Simulation summary

| Crystal | Case | Method | Remark | Result |
|---|---|---|---|---|
| clean Cu(111) | reaction [C2H3O2]* + HfI4 → I* + [C2H3O2]HfI3* at a full inhibitor layer of acetic acid (bound by AcOH → C2H3O2* + ½ H2; 6.7 per nm²), 1.48 nm² periodic slab model | optB88-vdW//r2SCAN+rVV10 | not checked against measurements; the top may be a constrained point on the way into the layer | ETS relative to the separated reactants -0.39 eV |
| hydroxylated monoclinic HfO2(-111) slab with a terminal OH density of 2.3 nm⁻² and a bridging OH density of 2.3 nm⁻² | reaction O-H* + Ru(EtCp)2 → O-Ru(EtCp)* + EtCpH (Ru(EtCp)2 = bis(ethylcyclopentadienyl)ruthenium) at a full inhibitor layer of (dimethylamino)trimethylsilane (bound by SiMe3(NMe2) + H* → SiC3H9* + C2H7N; 3.1 per nm²), 1.31 nm² periodic slab model | optB88-vdW//r2SCAN+rVV10 | not checked against measurements; from a constrained structure, not a true saddle | ETS relative to the separated reactants 5.41 eV; transition-state energy difference between the inhibited and uninhibited surfaces (inhibited − uninhibited, each at its best site) 4.67 eV |
| clean Mo(110) | reaction [C12H28NSi]* + MoO2Cl2 → Cl* + [C12H28NSi]MoO2Cl* at a full inhibitor layer of (dimethylamino)dimethyl(octyl)silane (bound by SiMe2(nOct)(NMe2) → SiC12H28N* + ½ H2; 2.6 per nm²), 1.54 nm² periodic slab model | optB88-vdW//r2SCAN+rVV10 | not checked against measurements; the top may be a constrained point on the way into the layer | ETS relative to the separated reactants 0.05 eV |
| clean W(110) | reaction Hf(OiPr)4 → C12H27HfO4* + H* (by C-H scission; Hf(OiPr)4 = tetraisopropoxohafnium) at a full inhibitor layer of butanethiol (bound by BuSH → C4H9S* + ½ H2; 6.1 per nm²), less one molecule per cell,, 1.48 nm² periodic slab model | rev-vdW-DF2//r2SCAN+rVV10 | not checked against measurements; the reference layer relaxed to a lower form | ETS relative to the separated reactants 1.01 eV; activation energy from the adsorbed state 1.66 eV; transition-state energy difference between the inhibited and uninhibited surfaces (inhibited − uninhibited, each at its best site) 3.78 eV; reaction energy before product desorption, relative to the separated reactants 0.58 eV |
| clean Co(0001) | reaction Ru(EtCp)(dmpd) → Ru(EtCp)* + dmpd* (Ru(EtCp)(dmpd) = (2,4-dimethylpentadienyl)(ethylcyclopentadienyl)ruthenium), 0.84 nm² periodic slab model | r2SCAN+rVV10 | this method missed its lab check on barriers; crowded by its periodic images | ETS relative to the separated reactants -0.68 eV |
| bare TiN(100) | reaction [C4H9S]* + GaCl3 → Cl* + [C4H9S]GaCl2 at a full inhibitor layer of butanethiol (bound by BuSH → C4H9S* + ½ H2; 5.6 per nm²), less one molecule per cell,, 1.78 nm² cell | r2SCAN+rVV10 | not checked against measurements; from a constrained structure, not a true saddle; the reference layer relaxed to a lower form; the top may be a constrained point on the way into the layer | ETS relative to the separated reactants 0.02 eV |
| a-SiO2 (4.1 OH/nm²) | reaction O-H* + Ru(tmm)(CO)3 → O-Ru(CO)3(tmm·H)* (Ru(tmm)(CO)3 = tricarbonyl(trimethylenemethane)ruthenium) at a full inhibitor layer of benzoic acid (bound by PhCOOH + OH* → C7H5O2* + H2O; 3.4 per nm²), 1.45 nm² periodic slab model | rev-vdW-DF2//r2SCAN+rVV10 | not checked against measurements; from a constrained structure, not a true saddle; one patch of a glass that a learned potential made; other bonds change too; the slab has a lower form | ETS relative to the separated reactants 2.79 eV; activation energy from the adsorbed state 3.28 eV; transition-state energy difference between the inhibited and uninhibited surfaces (inhibited − uninhibited, each at its best site) 2.55 eV |
| clean Ru(0001) | reaction Ru(acac)2(CO)2 → Ru(acac)(CO)2* + acac* (Ru(acac)2(CO)2 = bis(acetylacetonato)dicarbonylruthenium) at a full inhibitor layer of acetic acid (bound by AcOH → C2H3O2* + ½ H2; 7.6 per nm²), less one molecule per cell,, 1.57 nm² periodic slab model | rev-vdW-DF2//r2SCAN+rVV10 | not checked against measurements; a surface atom is drawn up, over an unknown barrier; from a constrained structure, not a true saddle; its electronic state is in doubt | ETS relative to the separated reactants 5.28 eV; activation energy from the adsorbed state 6.04 eV; transition-state energy difference between the inhibited and uninhibited surfaces (inhibited − uninhibited, each at its best site) 8.01 eV |